Calculated properties

| formula | case | method | remark | segregation energy at the most favourable site relative to the corresponding bulk Al3Sc site, negative if bound [eV] |
|---|---|---|---|---|
| Ru substituting for Al at the Σ11 (113)[1-10] symmetric tilt grain boundary in L12 Al3Sc | 0.9 solute atoms per nm² | RPBE | not checked against measurements; the solute's site lies off the boundary plane | 0.17 |